Simulation summary

MgIn [P4/mmm] | DFT (r2SCAN) | unscreened intraband plasma energy: 9.61 eV | lowest bare plasma energy over all polarisations: 9.12 eV | ħω of the lowest plasmon: 11.56 eV | localized surface plasmon resonance quality factor −ε_1/ε_2 at 633 nm: 0.82 | opaque-surface solar absorptance α_sol: 16 % | visible light transmittance of a 10 nm film: 12 %
GaRu3W2 [P4/mmm, #123] | DFT (r2SCAN) | unscreened intraband plasma energy: 6.46 eV | lowest bare plasma energy over all polarisations: 4.58 eV | opaque-surface solar absorptance α_sol: 38 % | visible light transmittance of a 10 nm film: 13 % | width of the hyperbolic region: 0.00 eV | mean imaginary dielectric constant ε₂ due to interband transitions at wavelengths of 800 to 2500 nm: 25
Fe2TiB4 [Immm, #71] | DFT (r2SCAN) | unscreened intraband plasma energy: 3.86 eV | lowest bare plasma energy over all polarisations: 3.66 eV | ħω of the lowest plasmon: 23.30 eV | opaque-surface solar absorptance α_sol: 45 % | visible light transmittance of a 10 nm film: 23 % | width of the hyperbolic region: 0.00 eV
GaZr2Ge3 [Amm2, #38] | DFT (r2SCAN) | unscreened intraband plasma energy: 3.89 eV | lowest bare plasma energy over all polarisations: 2.91 eV | ħω of the lowest plasmon: 17.51 eV | opaque-surface solar absorptance α_sol: 45 % | visible light transmittance of a 10 nm film: 17 % | width of the hyperbolic region: 0.00 eV
CoTe [P63/mmc] | DFT (r2SCAN) | unscreened intraband plasma energy: 2.08 eV | ħω of the lowest plasmon: 19.70 eV | opaque-surface solar absorptance α_sol: 48 % | visible light transmittance of a 10 nm film: 29 % | mean imaginary dielectric constant ε₂ due to interband transitions at wavelengths of 800 to 2500 nm: 36
La2Ru2Si2B [C2/m] | DFT (r2SCAN) | unscreened intraband plasma energy: 2.63 eV | lowest bare plasma energy over all polarisations: 1.82 eV | ħω of the lowest plasmon: 14.90 eV | opaque-surface solar absorptance α_sol: 54 % | visible light transmittance of a 10 nm film: 28 % | width of the hyperbolic region: 0.00 eV
ZnCu4 [I4/m, #87] | DFT (r2SCAN) | unscreened intraband plasma energy: 9.53 eV | ħω of the lowest plasmon: 10.51 eV | localized surface plasmon resonance quality factor −ε_1/ε_2 at 633 nm: 5.8 | opaque-surface solar absorptance α_sol: 16 % | visible light transmittance of a 10 nm film: 52 % | width of the hyperbolic region: 0.00 eV
Al3ZnSr3Ge2 [P-62m, #189] | DFT (r2SCAN) | unscreened intraband plasma energy: 2.99 eV | lowest bare plasma energy over all polarisations: 2.85 eV | ħω of the lowest plasmon: 12.67 eV | localized surface plasmon resonance quality factor −ε_1/ε_2 at 633 nm: 0.04 | opaque-surface solar absorptance α_sol: 42 % | visible light transmittance of a 10 nm film: 19 %
Pt8PdCaSr2 [R-3m, #166] | DFT (r2SCAN) | unscreened intraband plasma energy: 3.34 eV | lowest bare plasma energy over all polarisations: 2.39 eV | localized surface plasmon resonance quality factor −ε_1/ε_2 at 633 nm: 0.40 | opaque-surface solar absorptance α_sol: 37 % | visible light transmittance of a 10 nm film: 23 % | width of the hyperbolic region: 0.00 eV
NiZr6Se2 [P-62m, #189] | DFT (r2SCAN) | unscreened intraband plasma energy: 2.96 eV | lowest bare plasma energy over all polarisations: 1.15 eV | ħω of the lowest plasmon: 18.65 eV | localized surface plasmon resonance quality factor −ε_1/ε_2 at 633 nm: 0.04 | opaque-surface solar absorptance α_sol: 42 % | visible light transmittance of a 10 nm film: 22 %
LaSnGe [Cmcm] | DFT (r2SCAN) | unscreened intraband plasma energy: 4.64 eV | lowest bare plasma energy over all polarisations: 2.71 eV | ħω of the lowest plasmon: 13.29 eV | localized surface plasmon resonance quality factor −ε_1/ε_2 at 633 nm: 0.38 | opaque-surface solar absorptance α_sol: 38 % | visible light transmittance of a 10 nm film: 30 %
A15 CoV3 | DFT (r2SCAN) | unscreened intraband plasma energy: 3.51 eV | ħω of the lowest plasmon: 11.18 eV | localized surface plasmon resonance quality factor −ε_1/ε_2 at 633 nm: 0.27 | opaque-surface solar absorptance α_sol: 31 % | visible light transmittance of a 10 nm film: 10 % | mean imaginary dielectric constant ε₂ due to interband transitions at wavelengths of 800 to 2500 nm: 71
AlAuAgMn [F-43m, #216] | DFT (r2SCAN) | unscreened intraband plasma energy: 7.04 eV | ħω of the lowest plasmon: 12.20 eV | localized surface plasmon resonance quality factor −ε_1/ε_2 at 633 nm: 1.1 | opaque-surface solar absorptance α_sol: 34 % | visible light transmittance of a 10 nm film: 48 % | mean imaginary dielectric constant ε₂ due to interband transitions at wavelengths of 800 to 2500 nm: 16
LiTa3B8 [P6/mmm] | DFT (r2SCAN) | unscreened intraband plasma energy: 5.72 eV | lowest bare plasma energy over all polarisations: 2.39 eV | ħω of the lowest plasmon: 23.33 eV | localized surface plasmon resonance quality factor −ε_1/ε_2 at 633 nm: 0.12 | opaque-surface solar absorptance α_sol: 37 % | visible light transmittance of a 10 nm film: 26 %
InPd8P2 [C2/m, #12] | DFT (r2SCAN) | unscreened intraband plasma energy: 3.92 eV | lowest bare plasma energy over all polarisations: 3.55 eV | ħω of the lowest plasmon: 16.11 eV | localized surface plasmon resonance quality factor −ε_1/ε_2 at 633 nm: 0.24 | opaque-surface solar absorptance α_sol: 39 % | visible light transmittance of a 10 nm film: 28 %
AlGaBa [Cm, #8] | DFT (r2SCAN) | unscreened intraband plasma energy: 3.15 eV | lowest bare plasma energy over all polarisations: 2.20 eV | ħω of the lowest plasmon: 10.85 eV | opaque-surface solar absorptance α_sol: 50 % | visible light transmittance of a 10 nm film: 27 % | width of the hyperbolic region: 0.00 eV